First-principles data

1. Cd₂MgZn₃Te₆ (space group P1, #1): DFT-PBEsol (remark: doubtful) average ε∞ 8.357, directionally averaged long-wavelength refractive index 2.891
2. NbRhNi (space group I4mm, #107), at the lattice parameters of NbRhAu: revTPSS DOS within ~0.2 eV of EF 0.677 states/eV per atom, Fermi velocity averaged over the Fermi surface 2.976 10⁵ m/s